First-principles data

1. reaction HfCp2NCl* + H* → HfCp2N* + HCl* on Hf/N-terminated HfN(100): RPBE//rev-vdW-DF2 (remark: a much lower path may exist; only an estimate, as no saddle converged; a reactant or product has no intact minimum) activation barrier with respect to the separately adsorbed reactants 3.58 eV
2. beta-Ga2O3 (C2/m), Fe on Ga's site next to Ge on Ga's site, charge +1, spin 5/2, on the Ga site with 4 O at a mean 1.84 Å and the Ga site with 6 O at a mean 2.00 Å, about C1 symmetry, nucleus: Ga with 4 O at 1.83 to 1.86 Å, 3.28 Å from the atom with the most spin: HSE (remark: the isotropic part lacks core polarization) ⁶⁹Ga principal hyperfine coupling constant (smallest in magnitude) 4.03 MHz, ⁶⁹Ga A-tensor eigenvalue of intermediate magnitude 4.65 MHz, ⁶⁹Ga principal hyperfine coupling constant (largest in magnitude) 6.76 MHz
3. gaseous MnCp(CO)(OH2), name: aqua(carbonyl)(cyclopentadienyl)manganese: binary-encounter-Bethe (BEB) theory on Hartree-Fock orbitals with an ωB97M-V threshold (remark: not checked against measurements; a ground state's spin is unsure) σ_ion (total, electron impact, 50 eV) 17.5 Å², σ_ion (total, electron impact, 70 eV) 18.9 Å², σ_ion (total, electron impact, 100 eV) 18.8 Å², σ_ion (total, electron impact, 200 eV) 15.5 Å², σ_ion (total, electron impact, 500 eV) 9.45 Å², σ_ion (total, electron impact, 1000 eV) 5.83 Å²
4. diamond cubic Si (Fd-3m), Au on Si's site next to interstitial Li, net spin 1 μB at charge -1 and 0 μB at charge -2: DD-r2SCAN (remark: the carrier changes its orbital on the way; such barriers missed their lab check, and real ones can be far lower) classical barrier to electron trapping by the defect in charge state -1, from configuration-coordinate curves 0.01 eV, Marcus-theory energy barrier to electron capture, initial charge -1 0.01 eV